Calculated properties

ordered InTe<sub>0.5</sub>Se<sub>0.5</sub>, nanosheet / SCAN (remark: doubtful) / electron affinity: 4.34 eV
Sb2Se2Te, sheet, -0.8% biaxial strain in its plane / HSE06@PBE (remark: doubtful) / electron affinity: 4.31 eV